{"formula": "Ge-centred dangling bond with Si₂Ge back-bonds near the SiO₂/Si₀.₂₅Ge₀.₇₅(001) interface with Si₀.₂₅Ge₀.₇₅ at its own relaxed lattice constant", "case": "1.4 Å into the Si0.25Ge0.75 from interface 1, total charge +1, reaction: Ge-H → bare Ge + H in a nearby bond", "xc": "DFT-r2SCAN", "remark": "one path at one site in one model; only H's modes are counted; the same calculation in HSE06 missed its lab check", "ZPE correction to E_a,fwd with ordinary hydrogen (protium) [eV]": -0.071, "zero-point energy of the transition state minus that of the reactant state, with deuterium [eV]": -0.050, "ΔE_ZPE,rev (H) [eV]": -0.053, "zero-point correction to the reverse barrier with deuterium [eV]": -0.038, "change in reaction energy due to zero-point energy, for hydrogen [eV]": -0.018, "reaction-energy shift from zero-point motion for ²H [eV]": -0.012}
{"formula": "nitrided SiO2 on the polar faces of 4H-SiC", "case": "Si atom (bonded to 3 O at 1.63 to 1.64 Å and 1 Si at 2.56 Å; 1.4 Å from the defect's centre; 4.1 Å into the amorphous SiO2 from the interface at the C face (000-1) of 4H-SiC) at an O vacancy (charge 0; 5.4 Å into the amorphous SiO2 from the interface at the C face (000-1) of 4H-SiC) in a stack", "xc": "PBEsol ΔSCF on HSE06 geometries", "remark": "atoms' shifts narrowly missed their lab check; one small model of the interface; the frozen core made Si's shifts 12% too large in test molecules", "Si 2p BE shift vs. the same atom without the defect [eV]": -0.53, "initial-state part of the defect-induced Si 2p BE shift (same atom, with vs. without the defect) [eV]": 0.08, "final-state relaxation contribution to the Si 2p BE shift vs. the same atom with no defect [eV]": -0.61}
{"formula": "supported Nb6 cluster on low-cristobalite SiO₂(101) covered with OSiMe3 at 2.4 groups/nm² and OH at 2.4 groups/nm²", "case": "energetically preferred 3D or upright adsorption geometry", "xc": "r²SCAN+rVV10", "remark": "may include a change of the surface itself; an atom lies within the surface", "d_min(Nb-Nb) in the cluster [Å]": 2.29, "shortest distance to a surface O atom [Å]": 2.11, "cluster charge by Bader (QTAIM) partitioning [e]": 1.57, "net spin magnetization of the cluster by Hirshfeld partitioning [μB]": 0.1, "adhesion energy relative to the free cluster frozen in its supported geometry (positive = bound) [eV]": 3.01}
{"formula": "the aqueous cleavage of the Ge-Si bond of GeH3-SiH3 (a cluster model of SiGe) by water (helped by NH3)", "case": "3 further explicit waters, etchant at 1 mol/L, direct path with no adduct", "xc": "PBE0-D3(BJ)/SMD//B3LYP-D4", "remark": "this method missed its lab check; rough, as its top isn't a saddle; ωB97M-V's barriers for Ge and SiGe are far above those from measured etch rates", "Δ‡G at 25 °C (greatest increase from the reactants or any preceding local minimum) [kJ/mol]": 149.4, "log10 of the pseudo-first-order Eyring rate constant per bond in s⁻¹ at 25 °C and 1 mol/L etchant": -13.4}
{"formula": "In₃AlAs₄", "sg": "No. 215", "case": "Re_In, ordered alloy", "xc": "r²SCAN+rVV10 with HSE06 band edges", "remark": "spin-orbit coupling matters here, and is left out; less sure for a partly filled d or f shell", "(+1/0) donor level above the valence band [eV]": 0.58, "(+1/0) donor level below the conduction band [eV]": 0.45}
{"formula": "non-crystalline Ga-Zn oxide of metal composition Ga:Zn = 5:1", "case": "Ga atom (neighbours O at 1.84, 1.86 and 1.89 Å; H at 1.58 Å; nearest metal Ga at 2.77 Å; 1.58 Å from the defect) at an O vacancy with one H 2.4 Å away (charge -1; as H on metal; the missing O was bonded to 2 Ga and 1 Zn; the metals nearest to the vacant site are Ga at 1.5 Å, Zn at 1.7 Å, Ga at 2.1 Å, Ga at 2.6 Å and Ga at 2.9 Å)", "xc": "DFT-r2SCAN", "remark": "such values missed their lab check; a learned potential made the glass; metals trap two of the electrons", "⁷¹Ga NMR quadrupolar coupling parameter C_Q [MHz]": 13.2, "η (EFG)": 0.46}
{"formula": "cubic yttrium sesquioxide", "case": "Ca_Y–Va_O pair, charge 0, spin 1/2, on the Y site with 6 O at a mean 2.28 Å, about C1 symmetry, nucleus: Ca with 5 O at 2.27 to 2.36 Å, part of the defect, 4.22 Å from the atom with the most spin", "xc": "r²SCAN on HSE06 geometries", "⁴³Ca nuclear quadrupole coupling constant [MHz]": -4.71, "N↑ − N↓ in the atom's Voronoi cell [electrons]": 0.138}
{"formula": "Zr(CH₃)F₃* → ZrF₃* + CH₃* on D0₂₃ ZrAl₃(110) (Al-terminated)", "xc": "RPBE//rev-vdW-DF2", "transition-state energy relative to the adsorbed reactant [eV]": 0.64}
{"formula": "non-crystalline Ga₂O₃", "case": "Ga atom (bonded to 6 O; to 5 O without the defect; 3.90 Å from the defect) at interstitial H (charge -1; as H on metal; nearest metals Ga at 1.5 Å, Ga at 2.2 Å, Ga at 2.7 Å, Ga at 2.8 Å and Ga at 2.9 Å)", "xc": "LAK on r²SCAN geometries", "remark": "such values missed their lab check; a learned potential made the glass; usually not the lowest form at this charge", "⁷¹Ga NMR quadrupolar coupling parameter C_Q [MHz]": -10.7}
{"formula": "surface-hydroxylated alpha-Al₂O₃(0001) with bridged OH groups at an areal density of 15.3 nm⁻²", "case": "ordered monolayer of the aminosilane C10H16F9NSi (O-H* + R-SiMe2(NMe2) → O-SiMe2R* + HNMe2, R = 1H,1H,2H,2H-perfluorohexyl), packing density 3.41 molecules/nm², 2 per supercell", "xc": "r²SCAN+rVV10 on rev-vdW-DF2 geometries", "remark": "this kind of calculation missed its lab check; such changes were mostly too negative", "Φ_coated − Φ_uncoated (step in E_vac at zero band bending) [eV]": 2.44}
{"formula": "transition state of the gas-phase ligand exchange Sn(N(CH3)2)4 + BH3 → SnH(N(CH3)2)3 + BH2N(CH3)2", "case": "on the singlet potential energy surface", "xc": "ωB97X-D3(BJ)", "Sn···N separation in the bond undergoing cleavage [Å]": 2.60, "Mayer bond order of the breaking Sn–N bond": 0.15, "B···H separation in the bond undergoing cleavage [Å]": 1.57, "Mayer bond order of the breaking B–H bond": 0.36, "distance between the Sn and H atoms of the bond being made [Å]": 1.78, "Mayer bond order of the forming Sn-H bond": 0.58}
{"formula": "amorphous In-Ga oxide (In:Ga = 3:1)", "case": "In atom (bonded to 5 O; to 4 O without the defect; 3.32 Å from the defect) at interstitial H (charge -1; as a hydroxyl; nearest metals Ga at 2.3 Å, In at 2.6 Å, In at 2.8 Å, Ga at 3.0 Å and In at 3.3 Å)", "xc": "DFT-r2SCAN", "remark": "not checked against measurements; a learned potential made the glass; the structure isn't a minimum in HSE06; it may ionize in a larger cell; metals trap two of the electrons, and in HSE06 such forms are almost never as stable as charge +1; includes a lasting rearrangement of the glass; without the cell's charged background, about 0.2 eV higher per unit of positive charge; with the core hole its sign may differ", "initial-state In 1s binding energy relative to the average for indium in the defect-free film [eV]": 0.24, "change in the atom's initial-state In 1s binding energy on introducing the defect [eV]": -0.01}
{"formula": "clean (0001)-oriented ruthenium surface", "case": "one impact of a neutral 5 eV Cl atom, incidence: normal, aim offset: 0.1 Å from the highest Ru, impact parameters: 0.10 Å (Ru, top) and 1.48 Å (Ru, 2.0 Å below top), slab: 0 K, frame: max. force on projectile", "xc": "PBEsol on r²SCAN geometries", "remark": "not checked against measurements; one trajectory, not a mean", "PE vs. resting slab + distant projectile [eV]": 2.59}
{"formula": "gaseous SiF(OSiH3)", "case": "name: fluoro(siloxo)silicon", "xc": "G0W0@ωB97X-D3(BJ)//ωB97X-D3(BJ)", "E_B of occupied level 1 (numbered from the HOMO, degenerate levels grouped) [eV]": 10.4, "E_B of occupied level 2 (numbered from the HOMO, degenerate levels grouped) [eV]": 12.3, "E_B of occupied level 3 (numbered from the HOMO, degenerate levels grouped) [eV]": 14.1, "E_B of occupied level 4 (numbered from the HOMO, degenerate levels grouped) [eV]": 14.4, "E_B of occupied level 5 (numbered from the HOMO, degenerate levels grouped) [eV]": 15.9, "E_B of occupied level 6 (numbered from the HOMO, degenerate levels grouped) [eV]": 15.9}
{"formula": "NH₂/NH-terminated β-Si₃N₄(0001) (6.0 NH₂ nm⁻², 6.0 NH nm⁻²)", "case": "band of the twist of NH2 bonded to two Si (mixed with the Mo-N stretch of N bonded to Mo and Si; one mode per cell) at the reacting site before the step N-MoF5* + NH3 → N-MoF4(NH2)* + HF (earlier: MoF6 binds at N-H and loses F as HF; one surface proton had also moved), simulation cell of 1.5 nm²", "xc": "rev-vdW-DF2", "remark": "not checked against measurements", "out-of-plane IR intensity per cell [km/mol]": 11}
{"formula": "reaction cod* + O* → cyclo[CCH₂CH₂CHCHCH₂CH₂CH]* + OH* on Ir(100)", "case": "cod: 1,5-cyclooctadiene", "xc": "r²SCAN+rVV10//rev-vdW-DF2", "remark": "not checked against measurements", "ΔE_rxn (species adsorbed separately) [eV]": -0.45}
{"formula": "zinc blende ZnS", "sg": "No. 216", "case": "zinc-vacancy-assisted migration of zinc-site aluminum, path: the lowest for long-range travel, charge -1", "xc": "DFT-r2SCAN", "remark": "not checked against measurements", "diffusion energy barrier [eV]": 1.50, "volume of migration, defined as +∂E_m/∂p [Å^3]": -4.5, "strain derivative of the migration barrier for biaxial strain in the (001) plane (tensile positive), minimum over orientations [meV/%]": -26, "dE_m/dε for in-plane biaxial strain, (001) plane (ε > 0 in tension, max. over orientations) [meV/%]": 105, "lowest (signed) strain coefficient of the migration energy among orientations, under uniaxial tension along [110] [meV/%]": -14, "maximum strain derivative of the migration barrier over orientations, uniaxial stress along [110] (tensile strain positive) [meV/%]": 64}
{"formula": "slab model of the orthorhombic Pca21 HfO₂ (010) surface (free-standing, 6 cation layers)", "case": "polar axis c, 2×1 cell, bare, doped with 1 Si for Hf per 53 Å² cell, dopants in the outermost cation layer at the face with the higher vacuum level before doping", "xc": "one-shot HSE06 on r²SCAN+rVV10 orbitals and geometries", "remark": "the same calculation in r2SCAN+rVV10 missed its lab check", "E_seg(Si) relative to a mid-film site (negative means segregation is preferred) [eV per Si]": -1.497}
{"formula": "excess oxygen atom in a-Cu₅₀Zr₅₀", "case": "one cell, lowest-energy site, Zr neighbor distances 2.19, 2.23, 2.27, 2.30, 2.41, 2.46 Å, no zero-point correction", "xc": "RPBE on rescaled r²SCAN geometries", "remark": "not checked against measurements; a learned potential made the glass", "lowest site solution energy per atom referenced to gaseous O₂ in its triplet state [eV]": -4.95}
{"formula": "non-crystalline In₂O₃", "case": "O atom (of those within 4 Å) whose 1s level changes most at an O vacancy holding one H (charge -1; with two electrons trapped on metals)", "xc": "LAK ΔSCF on r²SCAN geometries", "remark": "not checked against measurements; a learned potential made the glass; most sites may ionize in a larger cell; some sites aren't minima in HSE06; some sites include a lasting rearrangement of the glass; most sites are probably less stable than at charge +1", "dispersion (1 s.d.) of oxygen 1s core-level shifts among 9 sites [eV]": 0.44}
{"formula": "an N dangling bond (backed by three Ga) with added F near the interface of Al2SiO5 on GaN(0001)", "case": "1.2 Å into the GaN from interface 2, the N face, (000-1), of GaN against Al2SiO5", "xc": "DFT-HSE06", "remark": "one site in one model; the passivant doesn't stay bonded at the defect; the defect moves or rebonds away from this site; its depth differs with its charge", "net spin polarization N↑ − N↓ in charge state -2 [μB]": 0.00, "nearest-neighbour distance of the F atom (F–Al), q = -2 [Å]": 1.692, "partial charge of the fluorine atom from intrinsic atomic orbitals, charge state -2 [e]": -0.59}
{"formula": "2×1-reconstructed Si(001), otherwise H-terminated", "case": "reaction GeH3SiH3(g) → GeH3* + SiH3* (dissociative adsorption) at neighbouring atoms of two dimers in one row (bare Si and bare Si), surface supercell of 2.36 nm²", "xc": "rev-vdW-DF2//r²SCAN+rVV10", "remark": "not checked against measurements", "binding energy before reaction (negative if bound) [eV]": -0.62, "E_rxn at the most stable site found (product vs. separated reactants) [eV]": -2.75}
{"formula": "bare Co(0001)", "case": "band of the symmetric Co-O stretch of O bonded to three Co and Mo (mixed with the Mo-O stretch of O bonded to three Co and Mo; one mode per cell) at the reacting site after the step MoOCl4 → MoOCl3* + Cl*, 0.8 nm² cell", "xc": "DFT-PBEsol", "remark": "not checked against measurements; the product may have lower forms", "out-of-plane IR intensity per cell [km/mol]": 0.5}
{"formula": "HI(a) → H(a) + I(a) on the Mo(110) surface predosed with fluorine to a coverage of 10.7 atoms/nm²", "case": "A = 1.12 nm²", "xc": "rev-vdW-DF2", "remark": "this method missed its lab check on clean surfaces' barriers; an adsorbed state may be short-lived; the layer has a lower arrangement that the search missed; the layer rearranges into a higher form than its reference, and a lower one may exist; the saddle is mainly another motion than the bond's breaking; the top lies below the separated reactants or products", "transition-state energy relative to the adsorbed reactant [eV]": -0.04}